DFT results

model SiOCH: methylated a-SiO<sub>2</sub>, 2.8 Si-CH<sub>3</sub> nm⁻², 1.4 OH nm⁻², (2,4-dimethylpentadienyl)(ethylcyclopentadienyl)ruthenium adsorbed on a full inhibitor layer of bis(dimethylamino)dimethylsilane (bound by SiMe2(NMe2)2 + H* → SiC4H12N* + C2H7N; 0.7 per nm²), A = 1.45 nm² per cell
functional: optB88-vdW//r2SCAN+rVV10
remark: not checked against measurements; one patch of a glass that a learned potential made; the slab may have a lower form
molecular adsorption energy (negative if bound): -0.97 eV

electron-impact fragmentation of SiClBrI<sub>2</sub> gas into the cation SiBrI<sub>2</sub>⁺ and the atomic anion Cl⁻
functional: r2SCAN-D4//ωB97X-D3(BJ)
remark: not checked against measurements
thermochemical threshold energy at 0 K: 8.06 eV

•Ga≡N3 defect near the interface of SiO<sub>2</sub> on polar-face Al<sub>0.25</sub>Ga<sub>0.75</sub>N, depth 0.6 Å in Al<sub>0.25</sub>Ga<sub>0.75</sub>N from interface 1 between metal-polar (0001) Al<sub>0.25</sub>Ga<sub>0.75</sub>N and SiO<sub>2</sub>
functional: TASK
remark: one site in one model; the same calculation in HSE06 failed its lab check on Si and SiC
transition level above valence band of Al0.25Ga0.75N (+1/0): 2.51 eV
transition level above valence band of Al0.25Ga0.75N (0/-1): 3.61 eV

the gas-phase dissociative ionization e⁻ + RuCl2Br2 → RuClBr2 + Cl⁺ + 2 e⁻
functional: ωB97M-V//ωB97X-D3(BJ)
remark: not checked against measurements
thermochemical threshold energy at 0 K: 15.41 eV

a-InGaZnO<sub>4</sub> functionalized with OH at 6.9 groups/nm², surface Ga atom (bonded to 4 O, and to O of the adsorbate; 1.1 Å below the adsorbate-free surface's top heavy atom) beside the adsorbed product of the step O-WF5* + H2O → O-WF4(OH)* + HF (earlier: WF6 binds at O-H and loses F as HF), coverage 0.86 × 10¹⁴ cm⁻²
functional: HSE06 ΔSCF on r2SCAN+rVV10 geometries
remark: its lab check passed, but had no case like this; one small patch, and a learned potential made the glass; the surface is metastable, as it has a lower form; the product may have lower forms
core-level Ga 2p3/2 binding-energy shift (relative to the substrate's own line): 0.66 eV

layered hexagonal phase of AlN containing magnesium at 25% and tantalum at 12.5% of the cation sites, constrained to stay flat, -2% biaxial strain relative to the wurtzite phase's (0001) plane, one Al<sub>30</sub>Mg<sub>12</sub>Ta<sub>6</sub>N<sub>48</sub> SQS cell
functional: HSE06 on r2SCAN+rVV10 geometries
remark: this method missed its lab check
calculated band gap (counting any defect levels): 1.62 eV

the reaction Ir(C2H4)2Cp(g) + AlCl3(g) + 2 H2(g) → IrAl(s) + CpH(g) + 2 C2H4(g) + 3 HCl(g)
functional: RPBE//rev-vdW-DF2
remark: this method missed its lab check, putting depositions too far uphill
electronic reaction energy: 0.71 eV
reaction free energy with each gas at 1 bar (200 °C): -0.83 eV
reaction free energy with each gas at 1 bar (300 °C): -1.14 eV
reaction free energy with each gas at 1 bar (400 °C): -1.45 eV

Gd-substituted polar orthorhombic Hf<sub>0.5</sub>Zr<sub>0.5</sub>O<sub>2</sub> with Gd on 12.5% of cation sites and 3.12% of the O sites vacant to compensate it, (001) thin film under +2% biaxial strain, one quasirandom Hf<sub>14</sub>Zr<sub>14</sub>Gd<sub>4</sub>O<sub>62</sub> supercell
functional: r2SCAN+rVV10
remark: not checked against measurements
mean static permittivity (at fixed strain): 25.8
static permittivity normal to the film (at fixed strain): 28.3
mean optical permittivity: 4.74
static permittivity along the long axis a (at fixed strain): 21.5
static permittivity along b (at fixed strain): 27.6
static permittivity along the polar axis c (at fixed strain): 28.3

Hf(OiPr)4 adsorbed on bare TiN(100), molecular adsorbate, areal density 0.56 nm⁻²
functional: r2SCAN+rVV10
net Bader charge on the adsorbate: -0.54 e
work function change on adsorption: -0.73 eV

Sb in place of one Si atom 4.6 Å below the Si-terminated NiSi2(111) surface
functional: r2SCAN+rVV10 on rescaled rev-vdW-DF2 geometries
remark: the same calculation in rev-vdW-DF2 missed its lab check on pure metals
substitution energy (Sb taken from gaseous SbH3 minus 3/2 H2, Si returned to solid Si): 0.74 eV

H-terminated Si(100)-(2×1) (one H per dimer atom), etch step (*Si)2(*SiH)Si(OH) + HF(g) → (*Si)(*SiH)SiF(OH) + *SiH (HF breaking the Si-Si back bond), simulation cell of 1.18 nm²
functional: HSE06-D3(BJ)//r2SCAN+rVV10
remark: r2SCAN+rVV10 missed its lab check on barriers; a lower path may exist
activation barrier (from the adsorbed state): 1.98 eV
transition-state energy (relative to the separated reactants): 1.48 eV
reverse barrier: 2.07 eV

the third transition state in the aqueous cleavage of the Si-N bond of Si(NH2)2(OH)-NHSiH3 (a cluster model of silicon nitride) by H2PO4⁻, 3 further explicit waters, etchant at 1 mol/L, associative path; at this point: Si-N breaks
functional: B3LYP-D4/C-PCM
remark: the vibrations don't confirm a saddle
Si-N distance (bond to the leaving group): 2.878 Å
magnitude of the imaginary frequency: 24 cm-1

fluorine-doped silicate glass (SiOF) with 7 at% F (Si<sub>36</sub>F<sub>8</sub>O<sub>68</sub> supercell), one He atom, one amorphous cell, at its Si7O7 ring bottleneck, nearest atom 2.1 Å from the center in the gas-free matrix, minimum penetrant–matrix distance He–O 2.37 Å
functional: r2SCAN on r2SCAN+rVV10 geometries
remark: not checked against measurements; the glass is a bond-switching model
barrier to permeation (highest point of the easiest path through the glass, relative to the free gas): 0.21 eV
barrier to diffusion (highest point of the easiest path through the glass, relative to the lowest site): 0.22 eV

a Si dangling bond (backed by three C) near the interface of SiO2 on 4H-SiC(1-100), 0.2 Å into the 4H-SiC from interface 1, total charge 0, reaction: Si• + H2 → Si-H + H
functional: LC-ωPBE
remark: one path at one site in one model; the end was held apart, and is no minimum; the same calculation in HSE06 missed its lab check
energy of the final state relative to the neutral dangling bond alone and H2 in the gas: 0.94 eV

amorphous ternary oxide containing indium and zinc in a mole ratio of 1 to 2, metal with a share of the trapped electrons at an O vacancy (charge 0)
functional: HSE06 on r2SCAN geometries
remark: such values missed their lab check, which had only other elements; a learned potential made the glass; some sites may ionize in a larger cell; some sites aren't minima in HSE06; some sites include a lasting rearrangement of the glass
size of the quadrupole coupling C_Q of ¹¹⁵In (mean over the 3 sites where it's bonded to 5 O): 158 MHz

clean GaAs(110), C atom (in C2H5Zn; bonded to 3 H and C) of reacted ZnEt2 (split into C2H5Zn (on As) and C2H5 (on Ga)), coverage 0.74 × 10¹⁴ cm⁻²
functional: HSE06 ΔSCF on r2SCAN+rVV10 geometries
remark: not checked against measurements; other products may be lower
core-level C 1s binding-energy shift (relative to C bonded to 3 H and C in gaseous ZnEt2): -1.07 eV

F-43m SiGe host with bismuth incorporated at 3.7% of the germanium lattice positions (8.7×10²⁰ cm⁻³), atomically ordered alloy, neutral dopants on a regular lattice, r2SCAN cell of the dopant-free crystal, SOC off
functional: TASK on r2SCAN geometries
remark: not checked against measurements
band velocity relative to the undoped band's (corrected for the array's band folding, at the Fermi surface): 0.99
spectral weight kept by the unfolded band (at the Fermi surface): 90 %
share of the band on Bi (at the Fermi surface): 6.4 %
share of the band on the replaced atom before doping (at the Fermi surface): 2.0 %

S_1 on Pt(111)
functional: r2SCAN+rVV10
remark: this method missed its lab check on barriers; the program warned about an electronic state
hopping diffusion barrier in the easiest direction: 0.764 eV

N2 on Se's site in free-standing monolayer 2H-WSe2
functional: r2SCAN+rVV10+SOC
remark: the same atoms are lower as another defect; such values missed their lab check
transition level above valence band (+1/0): -0.18 eV
transition level below conduction band (+1/0): 1.59 eV
transition level relative to the vacuum level (+1/0): -5.27 eV
transition level above valence band (0/-1): 1.57 eV
transition level below conduction band (0/-1): -0.16 eV
transition level relative to the vacuum level (0/-1): -3.52 eV

cation-deficient wurtzite ZnO with 4.17% of cation sites vacant to compensate Ge on 4.17% of cation sites, σ = 0, monodomain, single SQS configuration, Zn<sub>44</sub>Ge<sub>2</sub>O<sub>48</sub>
functional: GGA-PBEsol
remark: not checked against measurements; the gap is narrow, which makes responses unsure
elastic constant C11: 175 GPa
elastic constant C12: 103 GPa
elastic constant C13: 90 GPa
elastic constant C33: 187 GPa
elastic constant C44: 34 GPa

rearranged form of bare monoclinic HfO2(001), recoil ejection of Hf from the surface, primary knock-on atom Hf, 0.92 Å deeper than the outermost atom, 5 Hf–O bonds to the slab, directed along the normal toward vacuum, 1.06 nm² cell, 0 K
functional: r²SCAN
mean length of its Hf-O bonds to the surface (before the kick): 2.05 Å
Bader charge of the kicked Hf (before the kick): 2.56 e
mean Bader charge of the O bonded to it (before the kick): -1.28 e

the reaction TiCpCl3* + AlI2* → TiCpCl2* + AlClI2* on Al-terminated Al3Ti(110)
functional: optB88-vdW//rev-vdW-DF2
remark: this method puts whole depositions too far uphill
reaction energy (each species adsorbed separately): -0.87 eV

Mo(OH)Cl<sub>2</sub>* dissociation to MoCl<sub>2</sub>* + OH* on β-Mo<sub>2</sub>N(001) (Mo/N termination)
functional: optB88-vdW//rev-vdW-DF2
remark: this method puts whole depositions too far uphill
reaction energy (each species adsorbed separately): 0.22 eV

alpha-Al2O3 [R-3c], vacancy of Al, charge +1, spin 1, about C1 symmetry, nucleus: Al with 6 O at 1.84 to 1.96 Å, 1.91 Å from the atom with the most spin
functional: r2SCAN on HSE06 geometries
remark: the state is in doubt; the isotropic part lacks core polarization
isotropic ²⁷Al hyperfine coupling a: -9.10 MHz
axial ²⁷Al hyperfine coupling b (A∥ = a + 2b): 0.56 MHz

pristine W(110), reaction MoO2Cl2 → MoOCl2* + O* at a full inhibitor layer of pyridine (bound by pyridine → C5H4N* + ½ H2; 4.7 per nm²), less one molecule per cell,, 1.48 nm² surface unit cell, gas-phase pressure of 10 Pa
functional: transition-state theory on rev-vdW-DF2//r2SCAN+rVV10
remark: not checked against measurements; from a constrained structure, not a true saddle; its electronic state is in doubt; the inhibitors move aside, over an unknown barrier; the rate leaves out the wait in a deeper state, so may be far too fast; the top may be a constrained point on the way into the layer; with estimated vibrations
Arrhenius activation energy of the reaction from the adsorbed state (400 °C): 1.28 eV
log10 of the rate constant of the reaction from the adsorbed state in s⁻¹ (400 °C): 4.0
log10 of the reverse rate constant in s⁻¹ (400 °C): -10.2
log10 of the reaction probability per collision (400 °C): 0.0

the aqueous cleavage of the Ge-H bond of GeH(SiH3)(OH)-H (a cluster model of SiGe) by HF2⁻, 3 further explicit waters, etchant at 1 mol/L, associative path
functional: PBE0-D3(BJ)/SMD//B3LYP-D4
remark: this method missed its lab check; the change with temperature is unreliable; ωB97M-V's barriers for Ge and SiGe are far above those from measured etch rates
log10 of the Eyring rate per bond in s⁻¹ (80 °C, 1 mol/L of etchant): -5.5

wurtzite-type GaN with lanthanum substituted on 16.7% of the cation sites, (0001) film, +2% biaxial strain, Ga<sub>40</sub>La<sub>8</sub>N<sub>48</sub> SQS cell, homogeneous polarization switching via the h-BN-like structure
functional: r2SCAN+rVV10
volume per cation site (at the transition state): 25.73 Å³
c/a ratio (at the transition state): 1.540
calculated band gap (at the transition state): 1.42 eV

dissociative ionization of gaseous AlH<sub>3</sub>(OH<sub>2</sub>) into AlH<sub>2</sub>(OH<sub>2</sub>) + H⁺ + 2 e⁻ by electron impact
functional: B2GP-PLYP-D3(BJ)//ωB97X-D3(BJ)
remark: not checked against measurements
thermochemical threshold energy at 0 K: 17.23 eV

indium monoarsenide, aluminum-for-indium substitution (Al<sub>In</sub>), charge state q = 0
functional: r²SCAN
distance from Al to As (the 4 nearest As): 2.49 Å

oxygen vacancy (V_O) in amorphous indium zinc oxide with In:Zn = 1:5, number of atoms: 150, sample index: 6
functional: HSE06 (relaxed in HSE06)
remark: a learned potential made the glass; not checked against measurements
long-range migration barrier from the deepest site (charge +2): 1.15 eV

[Mn(HO<sub>2</sub>)<sub>2</sub>(H<sub>2</sub>O)<sub>4</sub>]⁺/⁰ couple in water, ligand, in any protonation state: peroxide
functional: ωB97M-V/C-PCM//B3LYP-D4 with no outer waters and a literature proton hydration energy
remark: the same calculation in ωB97M-V/SMD missed its lab check
standard reduction potential vs SHE: 0.60 V

the reaction O3* → O2* + O* on Ru(0001) precovered with 1.3 (Cp) per nm², 1.59 nm² cell
functional: harmonic transition-state theory on RPBE//rev-vdW-DF2
remark: an adsorbed state may be short-lived; it may split as it lands; no saddle, as the path falls straight to the products; may be too fast, as any rise to the separated fragments isn't counted; a reactant or product has no intact minimum; further bonds break past the saddle
log10 of the backward rate constant in s⁻¹ (300 °C, per site at unit coverages): -13.2